Calculated properties

Calculations on gaseous PH(NEtMe)2 (name: bis(ethylmethylamino)phosphine) with binary-encounter-Bethe (BEB) theory on G0W0 levels//ωB97X-D3(BJ) (remark: this method missed its lab check) yield a maximum total electron-impact ionization cross section of 27.1 Å².

Calculations on N₂O* → NO* + N* on EtCp-precovered Ir(111) (1.9 EtCp/nm²) (slab area 1.61 × 10⁻¹⁴ cm² per cell) with RPBE//rev-vdW-DF2 (remark: not checked against measurements; the layer rearranges into a lower form than its reference) yield a surface reaction energy ΔE, each adsorbate in its own cell of -0.82 eV.

Calculations on N diffusion along the Σ5 (210)[001] symmetric tilt grain boundary in fcc Cu with PBEsol (remark: the same calculation in r2SCAN missed its lab check) yield an energy penalty for substitutional occupancy by N relative to its most stable state there of 0.36 eV and an energy difference between interstitial N and the most stable state of N there of 0.00 eV.

With LC-ωPBE-D3(BJ)/SMD//B3LYP-D4, we obtain for the water-phase oxidation of Si-Si in the silicon model cluster SiH(SiH₃)(OH)-SiH₃ by H₂O₂ with the F⁻ anion (nonconcerted oxidation, 3 additional explicit H₂O, 1 M preformed etchant complex) (remark: this method missed its lab check) a Gibbs free energy barrier at 25 °C (largest rise from the reactants or any preceding minimum) of 94.3 kJ mol⁻¹ and a log10 of the pseudo-first-order Eyring rate constant per bond in s⁻¹ at 25 °C and 1 mol/L preassociated etchant of -3.7.

With RPBE on r2SCAN+rVV10 geometries, we obtain for a shorted FeCAP made of (001)-oriented Pca21 Hf₀.₅Zr₀.₅O₂ and W(110) electrodes (8 cation planes thick, ordered alloy, bcc W strained to fit the film, abrupt single-domain model, polarization counted from cubic fluorite, with Ti in place of all the outermost cations at its top interface, polarized toward the top interface) (remark: the same calculation in HSE06 missed its lab check) an electron barrier height for polarization directed toward the interface of 1.95 eV.

With optB86b-vdW, we obtain for the AcBbA BcCaB to AcBbA CaAbC sliding transition in a bilayer of α-In₂Se₃-type Ga₂Te₃ with the fourfold sides facing (stacking listed bottom to top, anions in uppercase) (remark: not checked against measurements; a layer's own planes slip at some shifts, so it may keep its form only by symmetry) a lattice const. (fixed to the 1L value) of 4.109 Å.

With CCSD(T) with measured sublimation enthalpies and rev-vdW-DF2's formation energy of the solid, we obtain for the reaction Mo(C6H6)2(g) + 3 SiH2Cl2(g) → MoSi2(s) + 2 C6H6(g) + SiCl2(g) + H2(g) + 4 HCl(g) an enthalpy of reaction at 298 K of 1.06 eV.

With r2SCAN ΔSCF on r2SCAN+rVV10 geometries, we obtain for a surface O atom (bonded to 2 Zr, and to Al of the adsorbate; accepting an H bond from O; 0.2 Å below the adsorbate-free surface's top heavy atom) beside the adsorbed product of the step O-H* + AlEt3 → O-AlEt2* + C2H6 on ZrO₂(001) (monoclinic, hydroxylated, bridging OH at 7.5 nm⁻²) (areal coverage of 0.93 per square nanometer) (remark: its lab check passed, but had no case like this; the product may have lower forms) an O 1s binding energy (referenced to the vacuum level of the adsorbate-free surface, calibrated to one measured line) of 535.23 eV, an EB(O 1s) − EB(substrate O 1s) of 0.21 eV, an O 1s BE shift from the substrate line (initial-state part only) of -0.16 eV and a core-hole screening contribution to the O 1s BE shift relative to the substrate signal of 0.37 eV.

With binary-encounter-Bethe (BEB) theory on Hartree-Fock orbitals with an ωB97M-V threshold, we obtain for gaseous SbMe2(NHMe) (name: dimethyl(methylamido)antimony) (remark: not checked against measurements) a total electron impact ionisation cross-section at 10 eV of 0.594 Å² and a total electron impact ionisation cross-section at 12 eV of 1.50 Å².

With rev-vdW-DF2 on r2SCAN+rVV10 geometries, we obtain for the reaction Ge-Ge + H2S → Ge-SH + H-Ge of one molecule with one Ge-Ge bond in amorphous-phase GeSe (single reaction site chosen for low ETS, 2.59 Å bond, first shell of attacked Ge: 3 Se and 1 Ge, of leaving Ge: 2 Se and 2 Ge, θ at the leaving atom = 95°, 100° and 168° relative to the bond) (remark: not checked against measurements; a learned potential made the glass) an initial-state energy (molecule next to the bond) referenced to the free gas and the bare glass of 0.05 eV.

With DD-RSH-CAM, we obtain for a substitutional Nb atom (Nb_Si) in diamond cubic Si an emission bandwidth at 300 K for hole capture by a center of charge -1 of 0.20 eV.

Calculations on Au diffusing by the vacancy mechanism in TiB₂ (P6/mmm) (substitutional on the Ti site, paired with V_Ti) with r2SCAN yield a Bader charge of Au in the lowest-energy configuration of -0.09 e, a m_Au, lowest-energy state of 0 μ_B, a defect relaxation volume in the ground state of 4.6 Å^3, a shortest Au-B distance in the lowest-energy state of 2.23 Å and a shortest Au-Ti distance in the lowest-energy state of 2.83 Å.

Calculations on Al(C2H5)3 adsorbed on Al-terminated γ-TiAl(110) precovered with 6.6 C2H5 per nm² (slab area 1.37 × 10⁻¹⁴ cm² per cell) with rev-vdW-DF2 (remark: this method missed its lab check on clean surfaces; the surface itself rearranges; an adsorbed state may be short-lived; may include a further rebuilding of the surface) yield an E_ads (negative if bound) of -0.66 eV.

With r2SCAN, we obtain for an O atom (bonded to 1 Ga and 3 Zn; 3.06 Å from the defect) at an O vacancy with one H 2.7 Å away (charge -1; as H on metal; the missing O was bonded to 1 In, 1 Ga and 1 Zn; the metals nearest to the vacant site are Ga at 1.6 Å, Zn at 1.7 Å, In at 2.3 Å, Zn at 3.2 Å and Zn at 3.7 Å) in amorphous In-Ga-Zn oxide (In:Ga:Zn = 5:1:6) (remark: not checked against measurements; a learned potential made the glass; it may ionize in a larger cell; metals trap two of the electrons, and in HSE06 such forms are almost never as stable as charge +1; without the cell's charged background, about 0.2 eV higher per unit of positive charge; with the core hole its sign may differ) an O 1s binding energy shift in the initial-state approximation, relative to the O mean in the pristine film of 0.36 eV and an initial-state O 1s core-level binding energy shift relative to the same atom in the defect-free structure of -0.42 eV.

With rev-vdW-DF2//r2SCAN+rVV10, we obtain for the etch step *InCl + HCl(g) → *InCl-Cl + H (on 1 As) (HCl splitting its H-Cl bond; once the site has reacted with 1 HCl) on clean In₀.₅Ga₀.₅As(110) surface (simulation box with 1.46 nm² in-plane area) (remark: not checked against measurements; other bonds change too; the alloy is an ordered stand-in; the product isn't quite the equation's) an energy change on forming the product from the separated reactants of -0.94 eV.

Calculations on migration of the S interstitial in Ta (Im-3m) (p(H₂S) = p(H₂) = 1 bar, assuming a dilute solution and no compound formation) with RPBE + harmonic transition-state theory on rescaled r2SCAN geometries and vibrations (remark: not checked against measurements) yield a log10 permeability in atoms/(m·s) at 100 °C of 0.8, a log10 permeability in atoms/(m·s) at 400 °C of 9.1 and a log10 permeability in atoms/(m·s) at 800 °C of 13.1.

With LAK on r2SCAN geometries, we obtain for In₂O₃:Pb (Ia-3, [Pb] = 4.8×10²⁰ cm⁻³, 1.56% of In sites) (r2SCAN cell dimensions of the dopant-free crystal, periodic neutral dopants on 6-coordinate sites with O ligands, local point group 2, spin-orbit effects excluded) (remark: the same calculation in HSE06 missed its lab check; another form is close in energy, and other methods may prefer it; the Fermi level is uncertain) a Fermi level relative to the valence band maximum of 2.445 eV and a shift of the absorption edge to higher energy of 0.536 eV.

With r2SCAN, we obtain for an O atom (bonded to 3 Zn; 3.06 Å from the defect) at an O vacancy holding one H (charge -1; as H on metal; the missing O was bonded to 1 Ga and 3 Zn; nearest metals Zn at 1.3 Å, Ga at 1.7 Å, Zn at 2.0 Å, Zn at 2.1 Å and Zn at 3.2 Å) in amorphous oxide of Ga and Zn in the atomic ratio 1:2 (remark: not checked against measurements; a learned potential made the glass; it may ionize in a larger cell; metals trap two of the electrons, and in HSE06 such forms are almost never as stable as charge +1; without the cell's charged background, about 0.2 eV higher per unit of positive charge; with the core hole its sign may differ) an O 1s binding energy shift in the initial-state approximation, relative to the O mean in the pristine film of -0.64 eV and an initial-state O 1s core-level binding energy shift relative to the same atom in the defect-free structure of 0.00 eV.

With r2SCAN+rVV10//rev-vdW-DF2, we obtain for solid Mo(C6H8N)3 (C6H8N has SMILES Cc1ccc(C)[n-]1) (molecular crystal, space group P21/c, 8 formula units per primitive cell) (remark: the same calculation in rev-vdW-DF2 missed its lab check on differences between like compounds) a sublimation energy excluding zero-point and thermal contributions of 131.9 kJ mol⁻¹ and an approximate solid-to-gas enthalpy change at 298 K (static energy change − 2RT) of 127.0 kJ mol⁻¹.

With binary-encounter-Bethe (BEB) theory on G0W0 levels//ωB97X-D3(BJ), we obtain for gaseous PdCp(allyl) (name: (allyl)(cyclopentadienyl)palladium) (remark: not checked against measurements) an electron-impact ionization rate constant (Maxwellian EEDF, Te = 2 eV) of 1.6e-15 m³/s, an electron-impact ionization rate constant (Maxwellian EEDF, Te = 3 eV) of 9.4e-15 m³/s, an electron-impact ionization rate constant (Maxwellian EEDF, Te = 5 eV) of 4.8e-14 m³/s and an electron-impact ionization rate constant (Maxwellian EEDF, Te = 10 eV) of 2.2e-13 m³/s.

Calculations on a Ga atom (bonded to 4 O; 3.53 Å from the defect) at an O vacancy holding one H (charge +1; as H on metal; the missing O was bonded to 3 Ga; nearest metals Ga at 1.5 Å, Ga at 1.9 Å, Ga at 3.4 Å, Ga at 3.6 Å and Ga at 3.6 Å) in amorphous oxide of In and Ga in the atomic ratio 1:5 with r2SCAN (remark: not checked against measurements; a learned potential made the glass; includes a lasting rearrangement of the glass; without the cell's charged background, about 0.2 eV higher per unit of positive charge; with the core hole its sign may differ) yield a Ga 1s binding energy shift in the initial-state approximation, relative to the Ga mean in the pristine film of -0.10 eV and an initial-state Ga 1s core-level binding energy shift relative to the same atom in the defect-free structure of -0.19 eV.

With TASK on r2SCAN+rVV10 geometries, we obtain for a shorted capacitor of polar (Pca21) Hf0.5Zr0.5O2 (001) between RuAl(110) electrodes (8 cation planes thick, ordered alloy, CsCl-type RuAl strained to fit the film, abrupt single-domain model, polarization counted from cubic fluorite, with 1 O added for each outermost cation at its top interface, polarized toward the top interface) (remark: the same calculation in HSE06 missed its lab check) an EC − EF at the interface that the polarisation points away from of 1.95 eV, an electron barrier height for polarization directed toward the interface of 1.84 eV, a p-type Schottky barrier with polarisation pointing away from the interface of 3.39 eV and a depth of the valence-band maximum below the electrode Fermi level (P toward the interface) of 3.50 eV.

Calculations on the band of the Si-O stretch of OH bonded to Si (mixed with the motion of the slab's own bonds; bend of OH bonded to Si; the higher in wavenumber of 2 such; 6 modes per cell) at the reacting site after the step O-H* + MoOCl4 → O-MoOCl3* + HCl on α-cristobalite SiO2(101) with 4.9 single silanols per nm² (1.6 nm² cell) with rev-vdW-DF2 (remark: not checked against measurements; the product may have lower forms) yield an absolute IR intensity A per cell (E-field perpendicular to the surface) of 600 km/mol.

With r2SCAN+rVV10, we obtain for tetragonal HfO₂ (P42/nmc) doped with carbon on 3.12% of the anion sites, charge-balanced by oxygen vacancies on 3.12% of the O sites (supercell of Hf₃₂C₂O₆₀, σij = 0 for all components) (remark: not checked against measurements; the tetragonal cell is distorted, and is tetragonal only on average) a B_VRH of 224 GPa and a shear modulus (Voigt–Reuss–Hill average) of 76 GPa.

Calculations on an O atom (neighbours Zn at 1.94 Å (which has 3 O), Zn at 2.03 Å (4 O), In at 2.19 Å (6 O), In at 2.28 Å (6 O); 2.77 Å from the defect) at an O vacancy holding one H (charge -1; as H on metal; the missing O was bonded to 4 Zn; nearest metals Zn at 1.8 Å, Zn at 1.8 Å, Zn at 2.0 Å, Zn at 2.1 Å and Zn at 2.9 Å) in amorphous oxide of In and Zn in the atomic ratio 1:2 with LAK ΔSCF on r2SCAN geometries (remark: not checked against measurements; a learned potential made the glass; it may ionize in a larger cell; metals trap two of the electrons, and in HSE06 such forms are almost never as stable as charge +1; without the cell's charged background, about 0.2 eV higher per unit of positive charge) yield an O 1s core-level shift (CLS) from the mean O binding energy in the pristine film of 0.22 eV.

Calculations on an O atom (neighbours Ga at 1.84 Å (which has 4 O), Ga at 1.85 Å (3 O), Ga at 1.89 Å (5 O); 3.17 Å from the defect) at an O vacancy holding one H (charge 0; as H on metal; the missing O was bonded to 2 Ga and 1 Zn; nearest metals Ga at 1.7 Å, Ga at 1.9 Å, Zn at 2.3 Å, Zn at 3.0 Å and Zn at 3.3 Å) in amorphous oxide of Ga and Zn in the atomic ratio 1:1 with HSE06 on r2SCAN geometries (remark: not checked against measurements; a learned potential made the glass; it may ionize in a larger cell; this form is never the stable one in HSE06) yield a contact hyperfine parameter for O-17 of -102 MHz, a smallest-magnitude ¹⁷O A-tensor principal component of -93.0 MHz, a principal ¹⁷O hyperfine coupling constant of intermediate magnitude of -94.0 MHz and a principal value of A(¹⁷O) with the largest magnitude of -119 MHz.

Calculations on the reaction Si-O + HCl → Si-Cl + H-O of one molecule with one Si-O bond in B- and P-doped silica glass with B:P:Si = 3:2:14 (simulated as Si₂₈B₆P₄O₇₅) (at the top of the barrier, for one 1.61 Å bond picked for a low TS, first shell of attacked Si: 4 O, of leaving O: 2 Si, angle at that O: 140°) with r2SCAN+rVV10 (remark: the glass is a bond-switching model; the highest of 2 saddles; the attacked bond doesn't fully break) yield a q_Bader(attacked Si) of 3.26 e, a net atomic charge of the leaving O from Bader analysis of -1.54 e, a Bader charge of the molecule-derived Cl of -0.72 e and an atoms-in-molecules (AIM) net charge of the transferred hydrogen of 0.70 e.

With transition-state theory on PBEsol with r2SCAN+rVV10's prefactor, we obtain for an adsorbed Rh monomer on ML 1T-PtS₂ (remark: the same calculation in r2SCAN+rVV10 missed its lab check on barriers) a hopping rate per path in the easiest direction at 25 °C of 5.9e+06 s⁻¹, a hopping rate per path in the easiest direction at 100 °C of 9.1e+07 s⁻¹, a hopping rate per path in the easiest direction at 250 °C of 2.1e+09 s⁻¹ and a hopping rate per path in the easiest direction at 400 °C of 1.2e+10 s⁻¹.

Calculations on a bilayer of GaSe-type In2SSe (S-In-In-Se from the bottom) in AbbA CbbC stacking (sites lettered from the bottom, anions in capitals) with rev-vdW-DF2 (remark: not checked against measurements) yield a ΔV (top vacuum − bottom vacuum) of 398.5 mV, an interlayer shear mode of rigid layers of 15.0 cm-1 and a LB mode frequency (rigid-layer approximation) of 23.5 cm-1.

Calculations on the reaction B(C2H5)2* → BC2H5* + H* + C2H4(g) (β-hydride elimination; the group's β H atom goes to a surface Ge atom that is three or more bonds from its site) at the two atoms of one dimer (Ge-B(C2H5)2 and Ge-H) on otherwise clean germanium (001)-(2×1) surface (slab model with a 2.56 nm² lateral cell) with RPBE//r2SCAN+rVV10 (remark: not checked against measurements; a spin crossing wasn't calculated; its electronic state is in doubt; the saddle covers only part of the step) yield an activation energy of 1.95 eV and an Ea,rev (from adsorbed products) of 0.28 eV.

Calculations on PtSSe(Se-Pt-S)/PtSe₂ in AbC BcA stacking, PtSSe on top and its atoms listed from the bottom (stacking written from the bottom layer up, anion sites capitalized, lattice mismatch fully accommodated by strain) with optB86b-vdW (remark: not checked against measurements) yield an Ev vs. top-surface vacuum level of -6.160 eV and a CBM vs. vacuum (top surface) of -5.304 eV.

Calculations on polar Pca2₁ ZrO₂ with cation-site Sc and anion-site Cl fractions of 6.25% and 3.12% respectively (stress-free, one Zr₃₀Sc₂O₆₂Cl₂ SQS, monodomain, 1 = long axis, 3 = polarization direction with fluorite as the nonpolar reference) with LDA (remark: not checked against measurements) yield a stiffness matrix element C44 of 81 GPa, a stiffness matrix element C55 of 88 GPa and a stiffness matrix element C66 of 122 GPa.